First-principles data

With evGW@r2SCAN, we obtain for K₂Cd₂OSe₂ (C2/m) (under biaxial strain of +3% in the (010) plane) a calculated direct gap Eg,dir of 2.719 eV.
Calculations on Ga₇P₄As₂Sb (R3m) with DFT-r2SCAN (remark: doubtful: the gap is so narrow that the bands may be inverted) yield a harmonic average of the effective mass of holes over crystal directions of 0.197 m₀.
Calculations on La2CuSi (Pmmm) with DFT-PBEsol yield an E_form of -0.33 eV atom⁻¹.
With r2SCANh, we obtain for MgTe (Fm-3m) (+1% biaxial strain in the (001) plane) a calculated band gap Eg of 1.30 eV. When unstrained MgTe (phase not stated) is measured, the band gap is 3.49 eV.
Calculations on LiCuInAlTe₂S₂ (P1) with AM05 yield a calculated band gap Eg of 1.19 eV.
Calculations on AgAuIn₂Bi₂ (F222) with PET-MAD-S 1.6 (machine-learned potential) yield a minimum optical phonon frequency ω_min at the Γ point (imaginary modes negative) of 14.24 cm⁻¹.
With MACE-MPA-0 (machine-learned potential), we obtain for MgPb2SnSe3S (Pm) an E_form of -0.67 eV atom⁻¹.
With HISS, we obtain for Cd₃Hg₂Se₃Te₂ (Cm) a calculated band gap Eg of 0.81 eV.
Calculations on CaLaAuZn (F4̄3m) with MACE-MPA-0 (machine-learned potential) yield a compression modulus of 48 GPa.
With DFT-PBEsol, we obtain for Zr2PN (P4/mmm) a density of 6.278 g/cc, a mean nearest-neighbor separation of 2.468 Å, an average bond length from P to its 6 closest atoms of 2.468 Å and an average bond length from N to its 6 closest atoms of 2.468 Å.
With LAK, we obtain for Mn₂CoGa (F4̄3m) (under biaxial strain of +1.6% in the (111) plane) a density of states within about 0.2 eV of the Fermi energy of 0.609 states/eV per atom, an avg. Fermi velocity vF of 3.485 10⁵ m/s, a spin polarization P close to the Fermi level of -36.53 % and a maximum local spin moment of 3.674 μB.
Calculations on BeHg₄Se₅ (I4̄) with HISS yield a calculated direct gap Eg,dir of 0.910 eV.